Simulation summary

| Formula | Symmetry | Functional | Result |
|---|---|---|---|
| orthorhombic PbOs₂O₂Cl₆ | Immm | r²SCAN+rVV10 shifted to the HSE06 gap | long-wavelength refractive index 3.27; optical permittivity ε_opt 10.7; Δn (long-wavelength limit) 2.594; birefringence (λ = 589 nm) 4.938; energy at which direct absorption first reaches 1 per micrometre 1.96 eV; calculated absorption onset energy minus bandgap 0.03 eV |
| monoclinic Cs₂LiNp₂S₆ | C2/m | r²SCAN+rVV10 shifted to the HSE06 gap | long-wavelength refractive index 2.72; optical permittivity ε_opt 7.41; refractive index n (λ = 589 nm) 2.35; Δn (long-wavelength limit) 1.061; birefringence (λ = 589 nm) 0.389; energy at which direct absorption first reaches 1 per micrometre 0.89 eV |
| C24H20CdN10O6 | P-1 | r²SCAN+rVV10 shifted to the HSE06 gap | long-wavelength refractive index 1.95; optical permittivity ε_opt 3.79; refractive index n (λ = 589 nm) 2.10; Δn (long-wavelength limit) 0.901; birefringence (λ = 589 nm) 1.200; energy at which direct absorption first reaches 1 per micrometre 3.13 eV |
| orthorhombic LaFeO3 | Pnma | r²SCAN+U shifted to the HSE06 gap | long-wavelength refractive index 2.24; optical permittivity ε_opt 5.01; refractive index n (λ = 589 nm) 2.32; Δn (long-wavelength limit) 0.028; birefringence (λ = 589 nm) 0.030; Abbe number (νd) 20 |